Computed values

CuNbO3F [P-1] / PBEsol with ACBN0's U's / calculated band gap by ACBN0: 1.45 eV
AgNi(CN)4 [Cmcm] / PBEsol with ACBN0's U's / calculated band gap by ACBN0: 0.71 eV
w-AlN / PBEsol with ACBN0's U's / calculated band gap by ACBN0: 6.53 eV [measured: band gap 6.0 eV (direct)]